Computed values

According to evGW0@r2SCAN, AgCdHgBSe4 [I-4] (uniaxially strained by +3% along [100]) has a theoretical bandgap of 0.60 eV.

According to PET-OMat-S (machine-learned potential), YTiF6 [Fm-3m] (+1% (110) biaxial strain) has an energy relative to the unstrained structure of 1.441 meV/atom and a mean in-plane normal stress in the tension-positive convention of 1.259 GPa.